Calculated properties

| formula | symmetry | functional | remark | mixing energy relative to LiCu3 and LiNi3 in the Pm-3m structure [meV/atom] |
|---|---|---|---|---|
| intermetallic LiCu2Ni | P4/mmm | PBEsol+SOC | doubtful: it includes the strain energy of another functional's geometry | -5.969 |